{"formula": "glassy GeSe", "case": "reaction Ge-Se + NH3 → Ge-NH2 + H-Se of one molecule with one Ge-Se bond, at one 2.51 Å bond picked for a low product, with the attacked Ge bonded to 3 Se, and the leaving Se to 2 Ge at an angle of 101° to the bond, with the molecule beside it, before it reacts", "xc": "r2SCAN+rVV10", "remark": "a learned potential made the glass", "Ge···Se separation of the attacked centre and the leaving atom [Å]": 2.55, "distance from the molecule-derived N to the attacked Ge site [Å]": 2.14, "distance d(N–H) between the molecule's N and the H being transferred [Å]": 1.03, "distance between the leaving Se and the transferred H [Å]": 2.87}
{"formula": "glassy GeSe2", "case": "reaction Ge-Se + HF → Ge-F + H-Se of one molecule with one Ge-Se bond, at one 2.37 Å bond picked as typical, with the attacked Ge bonded to 4 Se, and the leaving Se to 2 Ge at an angle of 98° to the bond, in the product", "xc": "r2SCAN+rVV10", "remark": "a learned potential made the glass", "Ge···Se separation of the attacked centre and the leaving atom [Å]": 3.92, "distance from the molecule-derived F to the attacked Ge site [Å]": 1.77, "distance d(F–H) between the molecule's F and the H being transferred [Å]": 4.27, "distance between the leaving Se and the transferred H [Å]": 1.47}